Computed values

When P42/mnm MgF2(110) on P63/m Ba4Ta2O9(10-12) is calculated with r2SCAN+rVV10 with HSE06 band edges, the VBO (MgF$_{2}$ − Ba$_{4}$Ta$_{2}$O$_{9}$) is -4.45 eV and the CBO (MgF$_{2}$ − Ba$_{4}$Ta$_{2}$O$_{9}$) is -0.42 eV. We ran r2SCAN with HSE06 band edges on a ScIr/InAlAs$_{2}$(110) Schottky contact (remark: this method failed its lab check) and found that its n-type Schottky barrier height is 0.42 eV and its p-type Schottky barrier height is 0.94 eV. When NiGe(001)/Ge(001) interface with C substituted for Ge (1.03×10¹⁴ per cm²) is calculated with HSE06 (remark: another sort of site lies lower; the Fermi level reaches a band edge; an idealized interface; the same calculation in r2SCAN failed its lab check), the electron SBH is 0.62 eV and the Schottky barrier height for holes is 0.12 eV. We ran r2SCAN on a TiSi/Si(001) Schottky contact, with P segregation and found that its specific interface energy γ$_{i}$ is 1.37 J/m². We ran r2SCAN+rVV10 with dielectric-dependent hybrid r2SCAN band edges on I$\bar{4}$2d CuGaTe$_{2}$(110) on F$\bar{4}$3m InAs(110) (remark: this method missed its lab check) and found that its CBO (CuGaTe$_{2}$ − InAs) is 1.16 eV. We ran r2SCAN+rVV10 on the ZrSiO$_{4}$(100)–Zn(0001) interface (remark: this method failed a lab check: a work of adhesion's change between two substrates) and found that its interfacial cleavage energy is 0.53 J/m², its work of adhesion (limited to the metal's work of cohesion) is 0.53 J/m² and its equilibrium contact angle is 95 degrees. When the a-Si$_{2}$Ta$_{2}$O$_{9}$/4H-SiC insulator-semiconductor interface is calculated with r2SCAN with hybrid band edges (remark: a learned potential made the glass), the valence band offset (hole barrier) is 2.582 eV. We ran r2SCAN on a FeW gate electrode on a-HfO$_{2}$ (remark: a learned potential made the glass) and found that its vacuum work function of the electrode cleaved from the insulator is 4.288 eV and its work of separation W$_{sep}$ without relaxation is 2.987 J/m². When amorphous SiO2/largely crystalline HfO2 with an oxide layer of 75% Sr and 25% Eu is calculated with r2SCAN (remark: a learned potential made the glass), the threshold-voltage change (ΔV$_{TH}$) is -1.008 V, the increase in total thickness (Δd) is 2.528 angstrom and the energy per cation relative to the crystalline oxide is -0.877 eV. We ran r2SCAN+rVV10 on I4/m Nb$_{4}$N$_{5}$(001) on a Pn$\bar{3}$m SiC$_{2}$N$_{4}$(100) substrate and found that its shortest interfacial contact distance is 2.17 angstrom and its interfacial dipole energy is -3.85 eV. We ran HSE06+SOC on the ZnTe–MgSeTe (Te fraction 0.25) heterointerface (substrate: InP(001)) and found that its CBO (MgSe$_{0.75}$Te$_{0.25}$ − ZnTe) is -0.441 eV, its VBO (ZnTe − MgSe$_{0.75}$Te$_{0.25}$) is 1.256 eV, its calculated band gap E$_{g}$ of ZnTe is 2.021 eV and its calculated band gap E$_{g}$ of MgSe$_{0.75}$Te$_{0.25}$ is 2.836 eV. We ran r2SCAN on a-SiO$_{2}$/largely crystalline HfO$_{2}$ with a dipole layer of mixed oxide, 75% Ga plus 25% Mo (remark: a learned potential made the glass) and found that its threshold-voltage change (ΔV$_{TH}$) is 0.204 V, its increase in total thickness (Δd) is 2.715 angstrom and its energy per cation relative to the crystalline oxide is 0.231 eV.